Computed values

Formula & Space group & Method & Bulk modulus [GPa] \\
\hline
Al4P3As & Pm & DFT (r2SCAN) & 87 \\
H$_{3}$MgTl & Pm-3m, cubic & DFT-PBE & 39 \\